When the gas-phase reaction HfCp2Me2 + H2O → HfCp2Me(OH) + CH4 is calculated with r²SCAN-D4//PBE0-D3(BJ) (remark: not checked against measurements; the barrier from the reactants' complex may be much higher), the one-step activation enthalpy at 298 K relative to the separated reactants is 25.5 kJ mol⁻¹.